Computed values

| Formula | Case | Functional | Remark | Additional specific resistance due to the solute [fΩ m²] | RA product [fΩ m²] | Mean reflection coefficient for electrons [%] | Area-normalized Landauer conductance [×10¹⁵ S/m²] |
|---|---|---|---|---|---|---|---|
| Mo on the Sc site at the Σ11 (113)[1-10] symmetric tilt GB in L1_2 Al3Sc | solute concentration per unit boundary area: 1.81 nm⁻² | LAK + Landauer transport | the same calculation in r2SCAN missed its lab check on pure metals' clean boundaries; may not be converged | -0.13 | 1.64 | 48.4 | 0.2946 |
| fcc Ir Σ9 (221)[1-10] symmetrical tilt grain boundary containing H | interstitial, 1.13 solute atoms/nm² | PBEsol + Landauer transport | the same calculation in r2SCAN missed its lab check on pure metals' clean boundaries; may not be converged | 0.013 | 0.623 | 55.2 | 0.8855 |